Q: What does r2SCAN+rVV10 shifted to the HSE06 gap give for K<sub>2</sub>OsBr<sub>6</sub> (C2/m)?
A: The n<sub>b</sub>(589 nm) is 2.27, the refractive index at 589 nm at 4° to the c axis is 2.27 and the refractive index at 589 nm nearly normal to the bc plane is 2.53.

Q: What does r2SCAN+rVV10 shifted to the HSE06 gap give for XeF4 (P21/c)?
A: The n<sub>b</sub>(589 nm) is 1.56, the index of refraction at 16° to the a-axis for a wavelength of 589 nm is 1.85 and the refractive index at 589 nm at 15° to the c axis is 1.96.

Q: What does r2SCAN+rVV10 shifted to the HSE06 gap give for NaAg<sub>2</sub>ScBr<sub>6</sub> (R3)?
A: The ordinary index n<sub>o</sub> at 589 nm (E ⊥ c) is 2.05 and the c-axis refractive index at 589 nm is 2.04.

Q: What does r2SCAN+U shifted to the HSE06 gap give for CaLaCoNbO<sub>6</sub> (Pc)?
A: The refractive index at 589 nm at 20° to the c axis is 2.20, the index of refraction at 15° to the a-axis for a wavelength of 589 nm is 2.22 and the n<sub>b</sub>(589 nm) is 2.23.

Task: estimate the r2SCAN+rVV10 shifted to the HSE06 gap result for Rb<sub>2</sub>KSn<sub>2</sub>Cl<sub>7</sub> (C2/m).
Answer: refractive index at 589 nm for light polarized along a 1.85, n<sub>b</sub>(589 nm) 1.93 and refractive index at 589 nm normal to the ab plane 1.95

Task: estimate the r2SCAN+rVV10 shifted to the HSE06 gap result for Cs<sub>2</sub>PaI<sub>5</sub>F (I4mm).
Answer: ordinary index n<sub>o</sub> at 589 nm (E ⊥ c) 1.84 and c-axis refractive index at 589 nm 1.81

Q: What does r2SCAN+rVV10 shifted to the HSE06 gap give for Rb<sub>2</sub>AgAmBr<sub>6</sub> (C2/m)?
A: The refractive index at 589 nm at 7° to the c axis is 2.08, the n<sub>b</sub>(589 nm) is 2.13 and the refractive index at 589 nm nearly normal to the bc plane is 2.82.

Task: estimate the r2SCAN+rVV10 shifted to the HSE06 gap result for C<sub>6</sub>H<sub>6</sub>NBr (P2<sub>1</sub>/m).
Answer: n<sub>b</sub>(589 nm) 1.55, index of refraction at 27° to the a-axis for a wavelength of 589 nm 1.84 and refractive index at 589 nm at 30° to the c axis 2.03

Task: estimate the r2SCAN+rVV10 shifted to the HSE06 gap result for Rb2Na2ThS4 (C2/m).
Answer: refractive index at 589 nm at 8° to the c axis 2.06, refractive index at 589 nm nearly normal to the bc plane 2.14 and n<sub>b</sub>(589 nm) 2.16

Q: What does r2SCAN+rVV10 shifted to the HSE06 gap give for RbI<sub>3</sub> (Pnma)?
A: The refractive index at 589 nm for light polarized along a is 3.21, the n<sub>b</sub>(589 nm) is 1.85 and the c-axis refractive index at 589 nm is 2.81.

Q: What does r2SCAN+rVV10 shifted to the HSE06 gap give for C13H8N2O5 (P-1)?
A: The index of refraction at 39° to the a-axis for a wavelength of 589 nm is 1.60, the refractive index at 589 nm in a direction 32° from the b axis is 2.02 and the refractive index at 589 nm at 46° to the c axis is 2.10.

Task: estimate the r2SCAN+rVV10 shifted to the HSE06 gap result for C<sub>5</sub>H<sub>6</sub>LiN<sub>3</sub>O<sub>3</sub> (P2<sub>1</sub>/c).
Answer: n<sub>b</sub>(589 nm) 1.62, index of refraction at 43° to the a-axis for a wavelength of 589 nm 1.94 and refractive index at 589 nm at 27° to the c axis 2.03

Q: What does r2SCAN shifted to the HSE06 gap give for rhombohedral KNbO<sub>3</sub> (R3m)?
A: The ordinary index n<sub>o</sub> at 589 nm (E ⊥ c) is 2.25 and the c-axis refractive index at 589 nm is 2.15.
In experiments on KNbO3 (Amm2), the refractive index is 2.17 (single crystal, at 633 nm, along c). In experiments on KNbO3 (perovskite, Amm2), the refractive index is 2.33 (single crystal, at 514 nm, in the basal plane, 298 K).

Task: estimate the r2SCAN+U+rVV10 shifted to the HSE06 gap result for CuNi<sub>2</sub>(SeO<sub>3</sub>)<sub>2</sub>Cl<sub>2</sub> (C2/m).
Answer: refractive index at 589 nm at 50° to the c axis 1.95, n<sub>b</sub>(589 nm) 1.97 and index of refraction at 24° to the a-axis for a wavelength of 589 nm 2.10

Task: estimate the r2SCAN+rVV10 shifted to the HSE06 gap result for C<sub>4</sub>H<sub>12</sub>N<sub>10</sub>O<sub>8</sub> (P-1).
Answer: index of refraction at 12° to the a-axis for a wavelength of 589 nm 1.47, refractive index at 589 nm at 21° to the c axis 1.98 and refractive index at 589 nm in a direction 38° from the b axis 2.72

Q: What does r2SCAN+rVV10 shifted to the HSE06 gap give for delta-GeS<sub>2</sub>?
A: The ordinary index n<sub>o</sub> at 589 nm (E ⊥ c) is 2.43 and the c-axis refractive index at 589 nm is 2.40.
When GeS2 (amorphous) is measured, the refractive index is 2.2 (at 589 nm).

Task: estimate the r2SCAN+rVV10 shifted to the HSE06 gap result for C<sub>11</sub>H<sub>13</sub>NO (P2<sub>1</sub>).
Answer: c-axis refractive index at 589 nm 1.74, n<sub>b</sub>(589 nm) 1.76 and index of refraction for 589 nm light polarized perpendicular to the bc-plane 1.78

Q: What does r2SCAN+U shifted to the HSE06 gap give for Ba2YCoO5 (P21)?
A: The n<sub>b</sub>(589 nm) is 2.01, the refractive index at 589 nm at 6° to the c axis is 2.01 and the refractive index at 589 nm nearly normal to the bc plane is 2.07.

Q: What does r2SCAN+U shifted to the HSE06 gap give for Cs<sub>2</sub>AgFe<sub>3</sub>F<sub>12</sub> (P-1)?
A: The c-axis refractive index at 589 nm is 1.55, the refractive index at 589 nm in a direction 31° from the b axis is 1.57 and the index of refraction for 589 nm light polarized perpendicular to the bc-plane is 1.66.

Q: What does r2SCAN+rVV10 shifted to the HSE06 gap give for ThPoO (P4/nmm)?
A: The ordinary index n<sub>o</sub> at 589 nm (E ⊥ c) is 3.60 and the c-axis refractive index at 589 nm is 3.19.

Task: estimate the r2SCAN+rVV10 shifted to the HSE06 gap result for RbAgScCl<sub>5</sub> (C2/c).
Answer: index of refraction at 36° to the a-axis for a wavelength of 589 nm 1.79, refractive index at 589 nm at 51° to the c axis 1.83 and n<sub>b</sub>(589 nm) 1.84

Task: estimate the r2SCAN+rVV10 shifted to the HSE06 gap result for RbGdMnTe<sub>3</sub> (Cmcm).
Answer: refractive index at 589 nm for light polarized along a 2.97, n<sub>b</sub>(589 nm) 2.61 and c-axis refractive index at 589 nm 3.03

Task: estimate the r2SCAN shifted to the HSE06 gap result for Ca<sub>2</sub>Ag<sub>3</sub>RuO<sub>6</sub> (C2/m).
Answer: n<sub>b</sub>(589 nm) 2.66, refractive index at 589 nm for light polarized along a 2.69 and refractive index at 589 nm normal to the ab plane 2.96

Task: estimate the r2SCAN shifted to the HSE06 gap result for Ti2NiOsSb2 (I-42d).
Answer: ordinary index n<sub>o</sub> at 589 nm (E ⊥ c) 5.47 and c-axis refractive index at 589 nm 5.59

Q: What does r2SCAN shifted to the HSE06 gap give for La<sub>11</sub>Mn<sub>3</sub>C<sub>18</sub> (R-3)?
A: The ordinary index n<sub>o</sub> at 589 nm (E ⊥ c) is 4.81 and the c-axis refractive index at 589 nm is 3.67.

Task: estimate the r2SCAN+rVV10 shifted to the HSE06 gap result for Ba<sub>2</sub>(CN<sub>2</sub>)ICl (Cm).
Answer: refractive index at 589 nm at 21° to the c axis 1.77, n<sub>b</sub>(589 nm) 1.77 and index of refraction at 15° to the a-axis for a wavelength of 589 nm 1.99

Task: estimate the r2SCAN+rVV10 shifted to the HSE06 gap result for RbKMgCl4 (I4mm).
Answer: ordinary index n<sub>o</sub> at 589 nm (E ⊥ c) 1.63 and c-axis refractive index at 589 nm 1.64

Task: estimate the r2SCAN+rVV10 shifted to the HSE06 gap result for C<sub>27</sub>H<sub>29</sub>NO<sub>6</sub>S (P1).
Answer: refractive index at 589 nm nearly normal to the ac plane 1.69, index of refraction at 26° to the a-axis for a wavelength of 589 nm 1.73 and refractive index at 589 nm at 18° to the c axis 1.80

Task: estimate the r2SCAN shifted to the HSE06 gap result for BaRuO<sub>4</sub> (P2<sub>1</sub>/c).
Answer: n<sub>b</sub>(589 nm) 2.09, index of refraction at 589 nm almost perpendicular to the ab-plane 2.14 and index of refraction at 6° to the a-axis for a wavelength of 589 nm 2.27

Task: estimate the r2SCAN+rVV10 shifted to the HSE06 gap result for C<sub>7</sub>H<sub>7</sub>LaN<sub>2</sub>O<sub>8</sub> (P-1).
Answer: index of refraction at 44° to the a-axis for a wavelength of 589 nm 1.56, refractive index at 589 nm in a direction 56° from the b axis 1.77 and refractive index at 589 nm at 48° to the c axis 1.85

Task: estimate the r2SCAN+U shifted to the HSE06 gap result for KNa2CoO4 (I-42m).
Answer: ordinary index n<sub>o</sub> at 589 nm (E ⊥ c) 2.35 and c-axis refractive index at 589 nm 1.96

Task: estimate the r2SCAN shifted to the HSE06 gap result for Ba<sub>2</sub>YScO<sub>5</sub> (Cmc2<sub>1</sub>).
Answer: refractive index at 589 nm for light polarized along a 1.99, n<sub>b</sub>(589 nm) 1.98 and c-axis refractive index at 589 nm 1.96